First-principles data

At the HISS+SOC level, Ta2WV (P4/mmm) shows a theoretical energy band gap of 0.0 eV.
At the r2SCAN+D3(BJ) level, TiVGe (Ima2) shows a theoretical energy band gap of 0.0 eV.
At the M06-SX level, Mo2WSe6 (Cm) shows a theoretical energy band gap of 1.7 eV.
According to hybrid DFT (HSE06), Al3PNSb (P3m1) has a theoretical energy band gap of 0.0 eV.
At the r2SCAN0 level, Mg2Zn3O5 (Cm) (on the lattice of Cd2Zn3O5) shows a theoretical energy band gap of 4.0 eV. In the lab, Zn0.6Mg0.4O (alloy, wurtzite, P63mc) shows an optical gap of 4.35 eV (film, 298 K, approximate, excitonic absorption edge, barrier layers, optical transmittance).
At the DFT-PBEsol level, CsMgAs (P4/nmm) shows a theoretical energy band gap of 1.2 eV.
According to DFT (r2SCAN), PdP2O6 (Pmna) has a theoretical energy band gap of 2.2 eV.
According to DFT (r2SCAN), ordered CaGe0.5Si0.5N2 (I-4) has a theoretical energy band gap of 4.3 eV.